When a silicon-on-arsenic substitution (Si_As) in MnPd5As (P4/mmm, no. 123) (1 of 4 replaced) is calculated with PBEsol+DMFT, the largest lasting moment of a d shell in the paramagnet is 4.227 μB and the largest instantaneous moment of a d shell is 4.293 μB.
When the (101) facet of Mg3Au2In (P4/mmm, no. 123) (6.3 Å thick layer) is calculated with r²SCAN+D3(BJ)-ATM, the work function is 3.94 eV.
When a neutral In-on-La antisite in La2NiIn10 (I4/mmm) (26-atom cell) is calculated with r2SCAN, the mean outward shift of the defect site's first shell of neighbours is -0.002 Å and the largest shift of a host atom is 0.094 Å.
We ran LDA on a manganese-on-silicon substitution (Mn_Si) in cadmium silicon diphosphide (I-42d, no. 122) (1 of 10 replaced) and found that its net spin moment of the cell is 3 μB and its largest spin moment on one atom is 3.339 μB.